Compound, Space group, Case, Functional, Remark, Result
Y3Sb2S, P-3m1, "(10-10) surface, 7.2 Å film", PBEsol, -, N(E) within ~0.2 eV of E_F 0.741 states/eV per atom
Pt2NiCuAl6, P3m1, "(11-20) surface, 4.1 Å film", r2SCAN, doubtful, N(E) within ~0.2 eV of E_F 0.431 states/eV per atom
Pd2CuAl, I4/mmm, -, WC, -, N(E) within ~0.2 eV of E_F 0.243 states/eV per atom; average Fermi velocity 9.803 10⁵ m/s
MgIr2Zn6, -, "(11-20)-oriented film, about 7 Å thick ({10-10} on the underlying hexagonal axes), with Cd for the outermost Zn", r2SCAN, -, N(E) within ~0.2 eV of E_F 0.406 states/eV per atom
Ag3SeF2, Immm, -, HSE03+SOC, -, N(E) within ~0.2 eV of E_F 0.210 states/eV per atom
Mg3RhAg2, P-3m1, "(10-10) surface, 7.8 Å film", r2SCAN, doubtful, N(E) within ~0.2 eV of E_F 0.359 states/eV per atom
Sc4IrCoNi2, R-3m, "(11-20) surface, 11.1 Å film", BLYP, -, N(E) within ~0.2 eV of E_F 0.623 states/eV per atom
Ir4Zn5, I4/mmm, "(110) surface, 11.2 Å film", r2SCAN, -, N(E) within ~0.2 eV of E_F 0.700 states/eV per atom
Fe6Ga, R-3m, "(0001) surface, 17.1 Å film", HSE06, -, N(E) within ~0.2 eV of E_F 0.373 states/eV per atom; largest atomic spin magnetic moment 3.380 μB
Ti6CoCu5, Cmm2, "(010) surface, 12.9 Å film", HSE06, -, N(E) within ~0.2 eV of E_F 0.480 states/eV per atom
WRh3, I4/mmm, "(100) surface, 7.6 Å film", HSE06, -, N(E) within ~0.2 eV of E_F 0.577 states/eV per atom
Ca2Pd3, P4/mbm, -, r2SCAN, doubtful, N(E) within ~0.2 eV of E_F 0.321 states/eV per atom
Hf3Te, I-4, "(110) surface, 7.9 Å film", optB86b-vdW, -, N(E) within ~0.2 eV of E_F 0.908 states/eV per atom
Fe2Pd6Cu, Fmmm, "(100) surface, 5.8 Å film", r2SCAN, -, N(E) within ~0.2 eV of E_F 0.583 states/eV per atom; largest atomic spin magnetic moment 3.615 μB
TiWN, I41md, -, HSE06, -, N(E) within ~0.2 eV of E_F 0.388 states/eV per atom
MoNi2, -, "(001)-oriented film, about 11 Å thick", SG4, -, N(E) within ~0.2 eV of E_F 1.046 states/eV per atom
Hf2Ti4In3, C2/m, "(100) surface, 6.9 Å film", r2SCAN+D3(BJ), -, N(E) within ~0.2 eV of E_F 1.006 states/eV per atom
SrMgPdSi2, I-4m2, "(100) surface, 4.2 Å film", mBEEF, doubtful, N(E) within ~0.2 eV of E_F 0.498 states/eV per atom
CaCu2Si, R-3m, -, HSE06, -, N(E) within ~0.2 eV of E_F 0.244 states/eV per atom; average Fermi velocity 8.443 10⁵ m/s
Mn2Co3Al, Cmmm, "(010) surface, 17.8 Å film", HSE06, -, N(E) within ~0.2 eV of E_F 0.348 states/eV per atom; spin polarization around the Fermi energy -4.68 %; largest atomic spin magnetic moment 3.902 μB
Zr4NbC4, I4/m, "(001) surface, 7.0 Å film", r2SCAN, -, N(E) within ~0.2 eV of E_F 0.377 states/eV per atom
MgPd2, Pnma, "(001) surface, 12.2 Å film", MGGAC, doubtful, N(E) within ~0.2 eV of E_F 0.433 states/eV per atom
Ta3Au2, I4/mmm, "(001) surface, 7.6 Å film", HSE03, -, N(E) within ~0.2 eV of E_F 0.897 states/eV per atom
Sc3CoIn2, P4/mmm, "(110) surface, 6.7 Å film", vdW-DF2, -, N(E) within ~0.2 eV of E_F 1.054 states/eV per atom; spin polarization around the Fermi energy 0.86 %; largest atomic spin magnetic moment 0.980 μB
Ni2Si, Fm-3m, -, PBEsol, -, N(E) within ~0.2 eV of E_F 0.685 states/eV per atom; average Fermi velocity 4.385 10⁵ m/s
ZrNiB4, Cmmm, "(110) surface, 11.2 Å film", r2SCAN, -, N(E) within ~0.2 eV of E_F 0.305 states/eV per atom
Mg6RhAg2, P-3m1, -, HSE06, -, N(E) within ~0.2 eV of E_F 0.329 states/eV per atom
Sc3As2S, P-3m1, "(10-10) surface, 16.3 Å film", r2SCAN+D3(BJ), -, N(E) within ~0.2 eV of E_F 0.525 states/eV per atom
CaMn2NP, Cmcm, -, HSE06, -, N(E) within ~0.2 eV of E_F 0.317 states/eV per atom; spin polarization around the Fermi energy 25.15 %; largest atomic spin magnetic moment 3.155 μB
Fe5NiAl6, Cmmm, "(010) surface, 6.0 Å film", HSE06, -, N(E) within ~0.2 eV of E_F 0.235 states/eV per atom; spin polarization around the Fermi energy 36.78 %; largest atomic spin magnetic moment 2.772 μB
Ti5TaCo6, -, "(010)-oriented film, about 12 Å thick ({110} on the underlying cubic axes), with Ni for the outermost Co", r2SCAN, -, N(E) within ~0.2 eV of E_F 0.713 states/eV per atom; spin polarization around the Fermi energy 53.81 %
YInBi2, -, "(110)-oriented film, about 9 Å thick, with Lu for the outermost Y", HSE06, doubtful, N(E) within ~0.2 eV of E_F 0.309 states/eV per atom